Simulation summary

With r²SCAN, we obtain for orthorhombic Rh₄Pt [Immm] a ρ_calc of 14.35 g/cm^3, an energy above the lowest-energy combination of other phases of 7 meV per atom, an atomization energy per atom of 5.48 eV per atom and a DOS at EF of 1.36 per eV per atom.

With r²SCAN, we obtain for hexagonal BaAgP [P6₃/mmc] a ρ_calc of 5.84 g/cm^3, an energy above the lowest-energy combination of other phases of -64 meV per atom and an atomization energy per atom of 3.65 eV per atom.

Calculations on tetragonal CrNi₆Ga [P4/mmm] with r²SCAN yield a ρ_calc of 8.97 g/cm^3, an energy above the lowest-energy combination of other phases of 9 meV per atom, an atomization energy per atom of 4.41 eV per atom and a DOS at EF of 0.91 per eV per atom.

With r²SCAN, we obtain for β-BaZn2As2 [I4/mmm] a ρ_calc of 6.02 g/cm^3, an energy above the lowest-energy combination of other phases of 28 meV per atom, an atomization energy per atom of 2.96 eV per atom and a DOS at EF of 0.01 per eV per atom.

With r2SCAN+rVV10, we obtain for tetragonal RhAu₄ [I4/m] a ρ_calc of 17.97 g/cm^3, an energy above the lowest-energy combination of other phases of 95 meV per atom, an atomization energy per atom of 4.12 eV per atom and a DOS at EF of 0.45 per eV per atom.

With r²SCAN, we obtain for monoclinic Bi₈CoIn₃Nb₄O₂₈ [P2] a ρ_calc of 7.76 g/cm^3, an energy above the lowest-energy combination of other phases of 19 meV per atom and an atomization energy per atom of 5.00 eV per atom.

With r²SCAN, we obtain for orthorhombic HfBi [Cmcm] a ρ_calc of 13.06 g/cm^3, an energy above the lowest-energy combination of other phases of -10 meV per atom, an atomization energy per atom of 4.57 eV per atom and a DOS at EF of 0.49 per eV per atom.

Experiment gives K2MnO3 (phase not stated) a density of 3.071 g/cm³ (298 K). Calculations on orthorhombic K₂MnO₃ [Cmcm] with r²SCAN yield a ρ_calc of 3.32 g/cm^3, an energy above the lowest-energy combination of other phases of 29 meV per atom and an atomization energy per atom of 4.15 eV per atom.

With r²SCAN, we obtain for tetragonal ordered Fe₃Sn₀.₅Si₀.₅ [P4/mmm] a ρ_calc of 7.91 g/cm^3, an energy above the lowest-energy combination of other phases of 95 meV per atom, an atomization energy per atom of 4.52 eV per atom and a DOS at EF of 0.64 per eV per atom.

Calculations on Ti5Sb [Cmmm] with r²SCAN yield a ρ_calc of 5.61 g/cm^3, an energy above the lowest-energy combination of other phases of 29 meV per atom, an atomization energy per atom of 4.59 eV per atom and a DOS at EF of 0.89 per eV per atom.

Calculations on TiCu6Zn [Pmm2] with r2SCAN+rVV10 yield a ρ_calc of 8.45 g/cm^3, an energy above the lowest-energy combination of other phases of 50 meV per atom, an atomization energy per atom of 3.97 eV per atom and a DOS at EF of 0.36 per eV per atom.

With r2SCAN+rVV10, we obtain for rhombohedral RbSbF₆ [R3̄] a ρ_calc of 4.35 g/cm^3, an energy above the lowest-energy combination of other phases of -271 meV per atom and an atomization energy per atom of 3.95 eV per atom.